Calculated properties

1. bare (100)-oriented Si0.5Ge0.5 surface reconstructed into a p(2×2) pattern of tilted dimers, reaction GeH4 → GeH3* + H*, 1.22 nm² supercell: optB88-vdW//r2SCAN+rVV10 (remark: r2SCAN+rVV10 missed its lab check on barriers; a lower path may exist; one random arrangement of the alloy) activation barrier (from the adsorbed state) 0.39 eV, transition-state energy (relative to the separated reactants) -0.04 eV
2. gas-phase dissociative ionization e⁻ + ZnMe(CF3) → ZnMe⁺ + CF3 + 2 e⁻: B2GP-PLYP-D3(BJ)//ωB97X-D3(BJ) (remark: not checked against measurements) thermochemical threshold energy at 0 K 10.38 eV
3. surface reaction Ta(CH3)3Cl2_ads + Al_ads → Ta(CH3)3Cl_ads + AlCl_ads on Al-terminated Al3Ta(110): rev-vdW-DF2 (remark: this method missed its lab check; an adsorbed state has a lower form, perhaps behind a barrier; the path may rise further; only an estimate, as no saddle converged) activation barrier from the separately adsorbed reactants 0.12 eV
4. wurtzite zinc oxide, substitutional arsenic impurity at the oxygen site, charge state -1, free-carrier scattering neglected, defect concentration 1 × 10²⁰ cm⁻³: HSE06 (partly with r2SCAN force constants) + T-matrix and Boltzmann transport (remark: the same calculation in r2SCAN missed its lab check on dopants that give free carriers) mean phonon-defect scattering rate from the mass change alone (1.5 THz) 0.72 ns⁻¹, mean phonon-defect scattering rate from the mass change alone (2 THz) 2.7 ns⁻¹, mean phonon-defect scattering rate from the mass change alone (3 THz) 17 ns⁻¹, mean phonon-defect scattering rate from the mass change alone (4 THz) 9.7 ns⁻¹
5. bimolecular gas-phase exchange IrCl(CO)3 + Al(CH3)3 → Ir(CH3)(CO)3 + Al(CH3)2Cl: PW6B95-D3(BJ)//ωB97X-D3(BJ) (remark: not checked against measurements) reaction enthalpy at 298 K -53.2 kJ/mol
6. gaseous HfH2(SH), name: dihydrido(sulfanyl)hafnium: ωB97M-V//ωB97X-D3(BJ) (remark: not checked against measurements) adiabatic electron affinity (the anion is rearranged) 3.39 eV
7. β-Si3N4 in P63/m, P on N's site, on the N site with 3 Si neighbours at a mean 1.74 Å, net spin 1 μB at charge +1 and 0 μB at charge 0, in a metastable form at charge +1: HSE (remark: one charge is never the lowest (negative U); one vibration describes it poorly; from an extrapolated curve; such values missed their lab check) Huang Rhys factor (charge +1, from the geometry of charge 0) 38
8. SiO2 on the polar faces of Al0.25Ga0.75N, Al atom (bonded to 4 N at 1.88 to 1.93 Å; 1.4 Å into the Al0.25Ga0.75N from the interface at the N face (000-1) of Al0.25Ga0.75N) in a stack: r2SCAN ΔSCF on HSE06 geometries (remark: atoms' shifts narrowly missed their lab check; one small model of the interface; the frozen core made Al's shifts 12% off in test molecules) core-level Al 2p binding-energy shift (relative to the mean line inside the Al0.25Ga0.75N) 0.26 eV
9. pristine m-WO3(001), ordered monolayer of the carboxylic acid C3H6O2 (R-COOH → RCOO* + H*, R = ethyl, H* on a surface anion): BEEF-vdW on rev-vdW-DF2 geometries (remark: this kind of calculation missed its lab check; at one density or more, protons moved, so the layer isn't quite the equation's product) packing density with the lowest energy per molecule (out of 1.84 and 3.69) 1.84 molecules/nm²
10. clean GaAs(110) slab, surface Ga atom (bonded to 3 As, and to O of the adsorbate; 0.5 Å below the adsorbate-free surface's top heavy atom; one of 2 alike) beside the adsorbed product of the step MoO2Cl2 → MoO2Cl* + Cl*, surface concentration Γ = 0.74 nm⁻²: PBEsol ΔSCF on r2SCAN+rVV10 geometries (remark: its lab check passed, but had no case like this; its calibration, in a metal, may not carry over; the product may have lower forms) core-level Ga 2p3/2 binding energy (from the vacuum level of the adsorbate-free surface, calibrated to one measured line) 1121.71 eV
11. OH adlayer/C49-TiSi2(021) (Si-terminated, a < c < b), surface cell area 1.36 nm²: optB88-vdW//rev-vdW-DF2 (remark: not checked against measurements; the surface itself rearranges; may be far too high, as forms that rebuild the surface were set aside) mean formation energy per adsorbate (13.3 per nm², against H2O(g) and H2(g)) -1.19 eV
12. reaction 1/2 [NiCl2]2(g) + 5/2 SiH3N(CH3)2(g) → NiSi2(s) + 1/2 SiCl4(g) + 5/2 HN(CH3)2(g) + 5/2 H2(g): rev-vdW-DF2 (remark: this method missed its lab check, putting depositions too far uphill) electronic reaction energy -3.23 eV, reaction free energy with each gas at 1 bar (200 °C) -4.20 eV, reaction free energy with each gas at 1 bar (300 °C) -4.41 eV, reaction free energy with each gas at 1 bar (400 °C) -4.63 eV
13. Si-substituted HfO2 with the tetragonal P42/nmc structure and an Si cation fraction of 6.25%, on a (111) polar-phase template at -1% epitaxial strain, in its own energetically favored orientation, one Hf30Si2O64 quasirandom configuration: HSE06 on r2SCAN+rVV10 geometries (remark: the same calculation in r2SCAN+rVV10 missed its lab check; the tetragonal cell is distorted, and is tetragonal only on average) energy relative to the polar Pca21 film -37.6 meV per formula unit
14. Si(100)-(2×1) surface with one NH2 and one H per dimer (all NH2 on the same side of the dimer row), etch step (*Si)2(*SiH)Si(NH2) + HF(g) → (*Si)2(*SiH)SiF + NH3(g) (HF replacing NH2), 1.18 nm² surface cell: transition-state theory on RPBE//r2SCAN+rVV10 (remark: r2SCAN+rVV10 missed its lab check on barriers) log10 of the rate of crossing the barrier in s⁻¹ (from the gas at 1 Torr, per free site, 25 °C) -0.4, log10 of the rate of crossing the barrier in s⁻¹ (from the gas at 1 Torr, per free site, 250 °C) 0.6, log10 of the rate of crossing the barrier in s⁻¹ (from the gas at 1 Torr, per free site, 600 °C) 1.2, log10 of the rate constant of crossing the barrier in s⁻¹ (from the adsorbed state, 25 °C) 2.7, log10 of the rate constant of crossing the barrier in s⁻¹ (from the adsorbed state, 250 °C) 6.9, log10 of the rate constant of crossing the barrier in s⁻¹ (from the adsorbed state, 600 °C) 9.1
15. polar Pca2₁ phase of HfO2 with 6.25 cat.% Sr and compensating vacancies on 3.12% of O sites, biaxially strained (+2%) (001) film, one Hf30Sr2O62 special quasi-random supercell, monodomain state, direction 1 the long axis and direction 3 the polar axis, with P measured from fluorite: LDA (remark: not checked against measurements) piezoelectric constant e33 -1.93 C/m², piezoelectric constant e31 -2.01 C/m², piezoelectric constant e32 -1.77 C/m², piezoelectric constant e15 -0.48 C/m², piezoelectric constant e24 0.38 C/m²
16. clean (110) surface of tungsten, surface W atom (bonded to 2 H and 10 W; level with the adsorbate-free surface's top heavy atom) beside the adsorbed product of the step H2 → H* + H* (H2 dissociates at a bond to H), surface concentration Γ = 0.88 nm⁻²: r2SCAN+rVV10 (remark: the product may have lower forms) bond length W-H 1.91 Å, shortest bond length W-W 2.69 Å, longest bond length W-W 3.16 Å
17. orthorhombic AlCu3 in Pmmn, #59, jump of one host Al atom into a neighboring Al vacancy, 4.19 Å hop, jump vector (-1, 0, 0) in fractional coordinates, a < b: RPBE + a wind-force scattering model (remark: the same calculation in r2SCAN missed its lab check) electron-wind coefficient K, the wind's effective charge times the resistivity (negative if pushed along the electron flow) (current along the jump) -41 μΩ cm
18. monoclinic InGaZnO4 (IGZO) in P2/m, #10, indium monovacancy, Ga and Zn ordered in rows, charge 0, spin 1/2, on the In site with 6 O at a mean 2.19 Å, about C1 symmetry, nucleus: Zn with 5 O at 1.92 to 2.22 Å, 2.99 Å from the atom with the most spin: r2SCAN on HSE06 geometries (remark: the state is in doubt; the isotropic part lacks core polarization) isotropic ⁶⁷Zn hyperfine coupling a -6.29 MHz, axial ⁶⁷Zn hyperfine coupling b (A∥ = a + 2b) 0.61 MHz
19. gas-phase reaction RhCl(CO)2 + N2H4 → Rh(NH2NH)(CO)2 + HCl: transition-state theory with Eckart tunneling on PBE0-D3(BJ)//ωB97X-D3(BJ) (remark: the same calculation in ωB97M-V missed its lab check on rates; overstated, as the saddle lies below the reactants; the pair may be trapped as a complex) log10 of the rate constant in cm³ molecule⁻¹ s⁻¹ (100 °C, high-pressure limit) -9.9, log10 of the rate constant in cm³ molecule⁻¹ s⁻¹ (200 °C, high-pressure limit) -10.3, log10 of the rate constant in cm³ molecule⁻¹ s⁻¹ (300 °C, high-pressure limit) -10.9, log10 of the rate constant in cm³ molecule⁻¹ s⁻¹ (400 °C, high-pressure limit) -11.6
20. gaseous [SrI2]2: PBE0-D3(BJ) dipole moment 12.55 D, HOMO energy -6.45 eV, calculated HOMO-LUMO gap 4.14 eV, zero-point energy 6.6 kJ/mol, standard entropy at 298 K 498 J/(mol K), harmonic wavenumber of the strongest infrared band 152 cm-1
21. freestanding (010)-oriented monoclinic Hf0.5Zr0.5O2 (P21/c) thin film with a thickness of 6 cation layers, Hf and Zr occupying alternate planes, O adatoms in a peroxide configuration, 2 per side per 27 Å² surface cell: r2SCAN+rVV10 (remark: the same calculation in HSE06 missed its lab check; the k-mesh can miss a band edge) ionisation energy (from the bulk band edge, mean of both faces) 8.18 eV
22. one Na atom on suspended single-layer 1H-MoTe2 with two vertically aligned Te vacancies, one per face, initial adsorption site, periodic layer of 61 atoms per supercell: r2SCAN+rVV10 highest filled level relative to the vacuum (on the atom's side) -4.32 eV, lowest empty level relative to the vacuum (on the atom's side) -3.71 eV
23. the reaction TiCl2* → TiCl* + Cl* on Si-terminated TiSi(210) (axes b < c < a): optB88-vdW//rev-vdW-DF2 (remark: this method puts whole depositions too far uphill) reaction energy (each species adsorbed separately) 1.09 eV
24. alpha-quartz SiO2(0001) bearing 9.7 geminal silanol groups per square nanometer, F atom (bonded to O of the surface; accepting an H bond from O) of reacted F2 (split into FHO (with OH from the slab, with no bond to the surface) and F (on Si)), surface concentration Γ = 0.70 nm⁻²: r2SCAN ΔSCF on r2SCAN+rVV10 geometries (remark: not checked against measurements; other products may be lower; less sure, as electrons probably drifted into a level that the hole pulls down) core-level F 1s binding-energy shift (relative to F bonded to F in gaseous F2) -3.87 eV, final-state (screening) part of the F 1s shift (relative to F bonded to F in gaseous F2) -2.62 eV